Simulation summary

- reaction Ru(C6H6)(chd)* → Ru(C6H6)* + chd* on Ru(10-15) precovered with 11.8 H per nm², 1.69 nm² cell, chd: 1,3-cyclohexadiene: RPBE//rev-vdW-DF2 (remark: DFT didn't follow the whole path) ETS − E(gas-phase reactant) 0.84 eV, transition-state destabilization relative to the clean surface, both energies referenced to the gas (positive = less stable) 1.48 eV
- surface reaction HCOOH_ads → COOH_ads + H_ads on Rh(111) with 3.0 × 10¹⁴ cm⁻² of preadsorbed PF3, simulation cell of 1.01 nm² in the surface plane: rev-vdW-DF2 (remark: this method missed its lab check on clean surfaces' barriers; any barrier to entering the layer is left out) ETS − E(gas-phase reactant) -0.39 eV